First-principles data

α-SnS in Pnma, (010) surface, 8.0 Å film | HSE06@PBE | IP: 5.4 eV [measured: SnS (Pnma): ionisation energy 4.71 eV (single crystal, 300 K, XPS)]
delta-hafnium nitride, C-for-N substitution, 1-in-16 replacement | PBEsol | lattice parameter along the a axis: 4.504 Å | doped-site bond distance d_avg, averaged over the 6 nearest neighbours: 2.237 Å | change in average atomic volume: 0.488 %